[MACE-MPA-0 (machine-learned potential)] CaSc2Si2O8 (P-3c1): bulk modulus = 78 GPa